Formula & Symmetry & Case & Theory & Remark & E$_{vac}$ − E$_{VBM}$ [eV] \\
\hline
low-cristobalite beryllium fluoride & - & (001) slab, 9.9 Å thick film & HSE12 & - & 11.52 \\
In4AlAs3Sb2 & Cm & (010) surface, 4.4 Å film & PBEsol & - & 5.09 \\
ordered Ga$_{1.5}$Al$_{0.5}$NAs & Cm, No. 8 & (010) slab, 7.1 Å thick film & PBEsol & - & 4.95 \\
CsRb4Br5 & I4/mmm & (110) surface, 13.9 Å film & optB88-vdW & - & 5.89 \\
bismuth diselenide (BiSe$_{2}$) & C2/m, No. 12 & 2D sheet, 1 ML & HSE06+D3 & - & 5.87 \\
B1 P1 Se4 & I$\bar{4}$, No. 82 & (100) slab, 8.4 Å thick film & WC & - & 5.18 \\
Al2 Mg1 Se4 & R$\bar{3}$m, No. 166 & 2D sheet, 1 ML & r2SCAN+D3(BJ) & - & 5.17 \\
Cs2 Sb1 & Pnma, No. 62 & (100) slab, 16.0 Å thick film & PBEsol & - & 1.49 \\
ordered Mg$_{0.5}$Zn$_{0.5}$Sn$_{2}$O$_{3}$ & - & neutral Sn-site vacancy (site 1 of 4) in a sheet, periodic cell with 36 atoms & LDA & doubtful & 4.75 \\
ordered GaP$_{0.5}$As$_{0.5}$ & R$\bar{3}$m, No. 166 & (11$\bar{2}$0) slab, 9.8 Å thick film & LDA & - & 5.09 \\
SrGaTaO5 & C2/c & (010) surface, 9.2 Å film & N12-SX & - & 6.50 \\
ordered Sn$_{0.5}$Ge$_{0.5}$Sb$_{2}$Te$_{4}$ & Pm, No. 6 & 2D sheet, 1 ML & rVV10 & doubtful & 5.26 \\